Calculated properties

Ge3As4 (P63/m) by TPSS -> N(E) within ~0.4 eV of EF 0.273 states/eV per atom
Zn2Sn2S3Se (P3m1) by DFT (PBEsol) -> enthalpy of formation -0.46 eV atom⁻¹